cubic TaRuRhCu (F-43m)
functional: r2SCAN
density of states at the Fermi level with spin-orbit coupling: 1.07 per eV per atom
spin-orbit-corrected cohesive energy E_coh: 6.00 eV/atom